Calculated properties

HSE06 on r²SCAN geometries gives a Zn atom (bonded to 5 O; 3.13 Å from the defect) at interstitial H (charge +1; as a hydroxyl; nearest metals Ga at 2.5 Å, Ga at 2.6 Å, In at 2.6 Å, Ga at 2.9 Å and Zn at 3.1 Å) in InGaZnO4 (amorphous) (remark: such values missed their lab check; a learned potential made the glass) a ⁶⁷Zn quadrupolar coupling constant C_Q of 30.0 MHz.

rev-vdW-DF2 predicts that an ordered monolayer of the sulfonic acid C18H38O3S (R-SO3H → RSO3* + H*, R = octadecyl, H* on a surface anion) on HfO2(-111) (monoclinic, clean surface) (surface density 2.29 molecules per nm², 1 in each cell) has a no. of gauche bonds in tails of 0 per cell, a number of adsorbate–surface bonds averaged over the molecules of 2 per molecule and an average length of the bonds between the molecule's oxygen and surface hafnium of 2.21 Å.

LAK on r²SCAN geometries gives GaN:Zn (P6₃mc) with [Zn] = 9.2×10²⁰ cm⁻³ (2.08% of Ga sites) (regularly spaced neutral dopants, constrained to the pristine r2SCAN cell, no SO coupling) (remark: the same calculation in HSE06 missed its lab check) a calculated carrier-induced bandgap shift at matched hole density (undoped host, uniform neutralising background) of 0.020 eV, an absorption-edge blueshift for the pristine host with as many holes and a uniform compensating background of 0.247 eV, a m*_h,opt of the undoped host at matched carrier density with jellium compensation of 1.47 mₑ and an unscreened plasma frequency ħω_p (undoped host, same hole density, compensating jellium) of 0.925 eV.

optB88-vdW//rev-vdW-DF2 gives dissociation of adsorbed CH3CNHCH2 into adsorbed CH3CNCH2 and an adsorbed H atom on Ni-terminated δ-Ni2Si(100) (axes b < a < c) (remark: not checked against measurements) a Δ_rE for separately adsorbed species of 0.34 eV.

ωB97M-V with measured sublimation enthalpies and rev-vdW-DF2's formation energy of the solid gives the reaction Ti(CH3CH(CH3)O)4(g) + 4 SiHCl3(g) → TiSi2(s) + 2 SiCl4(g) + 4 CH3C(CH3)O(g) + 2 H2(g) + 4 HCl(g) (remark: this method missed its lab check) a reaction enthalpy at 298 K of 7.37 eV.

rev-vdW-DF2//r²SCAN+rVV10 gives SiH2I2 adsorbed on Cl-terminated Ge(100)-(2×1) with one Cl per dimer atom (coverage 0.78 per nm², reacted: split into SiH2ClI (with Cl from the surface, unbound) and I (on Ge), 1 I-Si bond opened) (remark: not checked against measurements; other products may be lower) an energy change on reactive adsorption of the gas-phase molecule (negative if exothermic) of -0.70 eV.

r²SCAN on HSE06 geometries gives zinc at the silicon position in 4H-carborundum (4H polytype, charge -1, spin 1/2, on the hexagonal site of Si, about Cs symmetry, nucleus: Si with 4 C at 1.85 to 1.89 Å, 1.85 Å from the atom with the most spin) (remark: the isotropic part lacks core polarization) an A_iso(²⁹Si) of 21.5 MHz and a ²⁹Si dipolar hyperfine coupling T (A∥ = a_iso + 2T) of 0.30 MHz.

harmonic transition-state theory on r²SCAN+rVV10//rev-vdW-DF2 predicts that the Langmuir–Hinshelwood step MoF6* + H* → MoF5* + HF* on the (321) surface of Mo precovered with 10.8 H per nm² (slab cell with a surface area of 1.11 nm²) (remark: the same calculation in rev-vdW-DF2 missed its lab check on clean surfaces' barriers; an adsorbed state may be short-lived; a ligand has nearly left the adsorbed molecule; the barrier may be too low, as DFT didn't follow the whole path; only an estimate, as no saddle converged; may be too fast, as any rise to the separated fragments isn't counted) has a log10 of the forward reaction rate per site in s⁻¹ at unit coverages and 200 °C of -3.2, a log10 of the forward reaction rate per site in s⁻¹ at unit coverages and 300 °C of -0.1 and a log10 of the forward reaction rate per site in s⁻¹ at unit coverages and 400 °C of 2.0.

r2SCAN meta-GGA gives an H atom (neighbours Zn at 1.85 Å (which has 4 O); nearest O at 2.33 and 2.50 Å) with the most spin in its sphere at interstitial H (charge 0; as H on metal; nearest metals Zn at 1.9 Å, Zn at 2.5 Å, Ga at 2.5 Å, Zn at 2.7 Å and Ga at 3.0 Å) in amorphous In-Ga-Zn oxide (In:Ga:Zn = 1:3:2) (remark: a learned potential made the glass; the structure isn't a minimum in HSE06; this form is never the stable one in HSE06) a N_s↑ − N_s↓ in the atom's PAW sphere of 0.284 electrons.

r²SCAN+rVV10 gives polar o-HfO2 with 3.12% of the cations replaced by Sr and 1.56% of the O sites left vacant as compensation (unstressed, one Hf31SrO63 SQS, uniform polarization inversion, SA-type oxygen displacement across the cation planes, Pbcm structure on the path) (remark: not checked against measurements) a polarization reversal barrier of 161.9 meV per formula unit, a ΔE(reversed − initial), same dopant site occupancy of -0.1 meV per formula unit and a spontaneous polarisation along c, taken as half the switched charge of 65.7 μC/cm².

HSE06 hybrid DFT gives chlorine at the oxygen position adjacent to the oxygen vacancy in monoclinic zirconium(IV) oxide (P21/c, monoclinic) (ground-state configuration in each charge state) (remark: the supercell may bias an open shell's anisotropy; its two charges lie on unlike sites or axes; not checked against measurements) a CTL (+2/+1) referenced to the valence band edge, cell volume changed hydrostatically by -1.5% of 4.265 eV, a CTL (+2/+1) referenced to the valence band edge, cell volume changed hydrostatically by +1.5% of 4.058 eV, a CTL (+2/+1) referenced to the valence band edge, +2% in-plane biaxial strain on (001) of 4.343 eV, a thermodynamic transition level ε(+2/+1) relative to the valence band maximum, uniaxial stress along [100] giving -1% strain of 4.228 eV and a thermodynamic transition level ε(+2/+1) relative to the valence band maximum, uniaxial stress along [100] giving +1% strain of 4.056 eV.

r2SCAN meta-GGA predicts that an O atom (bonded to 1 In, 1 Ga and 1 Zn; to 1 In and 2 Ga without the defect; 1.71 Å from the defect) at interstitial H (charge +1; as a hydroxyl; nearest metals Ga at 2.4 Å, In at 2.6 Å, In at 2.9 Å, Zn at 3.0 Å and Ga at 3.1 Å) in In-Ga-Zn oxide (amorphous, 2:3:1 metal atomic ratio) (remark: not checked against measurements; a learned potential made the glass; includes a lasting rearrangement of the glass; without the cell's charged background, about 0.2 eV higher per unit of positive charge; with the core hole its sign may differ) has an initial-state O 1s core-level binding energy shift relative to the O average in the defect-free film of -0.38 eV and an initial-state contribution to the O 1s binding energy shift, referenced to the same atom with no defect present of -0.47 eV.

RPBE//rev-vdW-DF2 predicts that breakdown of CNH already adsorbed on Si-terminated Mo3Si(110) into NH* and adsorbed C has a forward barrier E_a,fwd, referenced to the adsorbed reactant of 1.58 eV.

transition-state theory on ωB97M-V//PBE0-D3(BJ) gives the gas-phase reaction NbHF4 → NbF3 + HF (remark: not checked against measurements; the products need a change of spin) a decadic logarithm of k∞ in s⁻¹ at a temperature of 200 °C of -10.6, a decadic logarithm of k∞ in s⁻¹ at a temperature of 300 °C of -6.3 and a decadic logarithm of k∞ in s⁻¹ at a temperature of 400 °C of -3.3.

r²SCAN+rVV10 gives the reaction Ru(C6H6)(chd) → Ru(C6H6)* + chd (with further changes of bonds; Ru(C6H6)(chd) = (benzene)(1,3-cyclohexadiene)ruthenium) on non-crystalline Al2O3 with 7.2 surface OH groups per square nanometer (in-plane cell area 1.11 nm²) (remark: this method missed its lab check on barriers; a lower path may exist; crowded by its periodic images; one patch of a glass that a learned potential made; other bonds change too; the slab has a lower form) an energy of the transition state with respect to the separated reactants of 1.11 eV.

rev-vdW-DF2 gives the CH3C(CH3)NC/NiSi(111) adsorption system (Ni/Si-terminated, precovered with 13.0 Si atoms nm⁻²) (slab cell with a surface area of 1.16 nm²) a minimum adsorbate–surface C–Si distance of 1.83 Å, a minimum adsorbate–surface N–Si distance of 1.94 Å, a longest C-N bond length in the adsorbate of 1.43 Å and a C-C bond length of the adsorbed species of 1.49 Å.